Calculated properties

compound & space group & functional & width of the photon-energy interval showing hyperbolic behaviour [eV] & C* value in CIELAB colour space & CIE 1976 lightness (L*) & redness (a*) & b* component in CIE L*a*b* color space & lowest principal plasma energy [eV] \\
\hline
Y$_2$MgRu$_2$ & I4/mmm, No. 139 & r2SCAN & 0.00 & 5 & 78 & -2 & 5 & 4.27 \\
ScRuP & P-62m & r2SCAN & 1.14 & 0.00 & 74 & 0.00 & 0.00 & 1.52 \\
YAu$_9$ & P4/m, No. 83 & r2SCAN & 0.00 & 9 & 82 & 3 & 9 & 5.23 \\
CaZnAl$_2$ & Cmcm, No. 63 & r2SCAN & 0.00 & 4 & 83 & 0.00 & -4 & 3.51 \\
LuNiP & I41md & r2SCAN & 0.00 & 16 & 74 & 0.00 & 16 & 3.43 \\
Li$_6$HgBi & P$\bar{6}$m2, No. 187 & r2SCAN+rVV10 & 0.00 & 9 & 64 & -9 & 3 & 2.68 \\
CaSn$_4$ & Cmmm, No. 65 & r2SCAN & 0.00 & 1 & 92 & 0.00 & 1 & 5.62 \\
YNi$_2$Ge$_2$ & I4/mmm, No. 139 & r2SCAN+rVV10 & 0.00 & 2 & 68 & 0.00 & -2 & 4.51 \\
LiMg$_2$Ge & Fm$\bar{3}$m, No. 225 & r2SCAN & 0.00 & 14 & 78 & 13 & -5 & 6.65 \\
η-Ti3N2 & R-3m & r2SCAN+rVV10 & 0.00 & 6 & 80 & -1 & 6 & 2.53 \\
AlB2-type TiB2 & P6/mmm & r2SCAN+rVV10 & 0.00 & 5 & 79 & 0.00 & 5 & 3.55 \\
Mg2In & I41/amd & r2SCAN & 0.00 & 1 & 94 & 0.00 & 0.00 & 5.58 \\
NaSrHg$_2$ & P4/nmm, No. 129 & r2SCAN & 0.00 & 17 & 82 & 8 & 16 & 3.67 \\
CaPt & Pm$\bar{3}$m, No. 221 & r2SCAN & 0.00 & 7 & 87 & 2 & 7 & 4.16 \\
CaHgGe & P6$_3$/mmc, No. 194 & r2SCAN & 0.00 & 7 & 81 & -6 & 4 & 0.78 \\
Zr$_2$SeS$_2$ & C2/m, No. 12 & r2SCAN & 0.00 & 16 & 58 & 15 & 7 & 3.03 \\